DFT results

Σ61 (954)[-111] symmetric tilt grain boundary in fcc Rh / r2SCAN / largest interstitial site radius, taken to the nearest atomic centre rather than the atom's surface: 2.21 Å
Al (fcc) Σ=3 asymmetric tilt boundary, GB planes (11 11 -7)/(-1 -1 17), rotation axis [1-10] / r2SCAN (remark: a lower structure may exist) / largest interstitial site radius, taken to the nearest atomic centre rather than the atom's surface: 2.14 Å
Σ3 asymmetric [1-10] tilt GB with boundary planes (44-5) and (-2-27) in CsCl-type NiAl / r2SCAN / largest interstitial site radius, taken to the nearest atomic centre rather than the atom's surface: 2.00 Å
the Σ11 (110) twist grain boundary in bcc Mo / r2SCAN / largest interstitial site radius, taken to the nearest atomic centre rather than the atom's surface: 2.00 Å
(211) twin boundary in rutile TiO2 / r2SCAN (remark: may depend on the cell's size) / largest interstitial site radius, taken to the nearest atomic centre rather than the atom's surface: 2.00 Å
the Σ5 (001) twist grain boundary in CsCl-type RuAl / r2SCAN (remark: a lower structure may exist) / largest interstitial site radius, taken to the nearest atomic centre rather than the atom's surface: 2.31 Å
(20-23) TB in WC (WC type) / r2SCAN / largest interstitial site radius, taken to the nearest atomic centre rather than the atom's surface: 1.90 Å
symmetric Σ17 (223) tilt boundary about [1-10] in diamond-structured Ge / r2SCAN (remark: a lower structure may exist; may depend on the cell's size) / largest interstitial site radius, taken to the nearest atomic centre rather than the atom's surface: 2.98 Å
Σ61 (954)[-111] symmetric tilt grain boundary in fcc Cu / r2SCAN (remark: a lower structure may exist) / largest interstitial site radius, taken to the nearest atomic centre rather than the atom's surface: 2.00 Å
Σ7 (321)[-111] symmetric tilt grain boundary in diamond-cubic Si / r2SCAN / largest interstitial site radius, taken to the nearest atomic centre rather than the atom's surface: 2.76 Å
Σ3 (111)[1-10] symmetric tilt grain boundary in rock-salt MgO / r2SCAN / largest interstitial site radius, taken to the nearest atomic centre rather than the atom's surface: 1.83 Å
the Σ11 (113)[1-10] symmetric tilt grain boundary in fluorite CoSi2 / r2SCAN (remark: may include another fault beside the boundary; a lower structure may exist) / largest interstitial site radius, taken to the nearest atomic centre rather than the atom's surface: 2.29 Å
antiphase boundary on (1 0 0) with displacement vector 1/3[0 0 1] in C11b MoSi2 / r2SCAN / largest-hole radius (distance to nearest atomic nucleus): 1.84 Å
(32-52) twin boundary in TaN of WC structure type / r2SCAN / largest interstitial site radius, taken to the nearest atomic centre rather than the atom's surface: 2.04 Å
(40-41)[1-210] symmetric tilt grain boundary in hcp Ru / r2SCAN / largest interstitial site radius, taken to the nearest atomic centre rather than the atom's surface: 2.16 Å
Σ5 (210)[001] symmetric tilt grain boundary in rock-salt TiN / r2SCAN / largest interstitial site radius, taken to the nearest atomic centre rather than the atom's surface: 2.38 Å